Computed values

- ThCr2Si2-type LaCo2P2 (space group I4/mmm), no spin: DFT-PBE computed band gap 0.00 eV [expt.: LaCo2P2 (I4/mmm): band gap = 0 eV (a metal, no gap)]
- manganese aluminum (space group Pm-3m), constrained to the MnRh lattice: DFT (LDA) density of states within about 0.2 eV of the Fermi level 1.104 states/eV per atom, mean Fermi velocity 2.568 10⁵ m/s, spin polarisation near the Fermi level -81.51 %, largest spin moment on one atom 1.781 μB [expt.: unstrained MnAl (τ, P4/mmm): ordered moment = 1.94 μB (for Mn)]
- Zr2LaNaO6 (space group Imm2): DFT-r2SCAN volume 13.5 Å³/atom
- W4S7Te (space group Cm), -1.6% strain applied along the [100] axis: vdW-DF2 hole mass (harmonic mean over directions) 0.790 m_e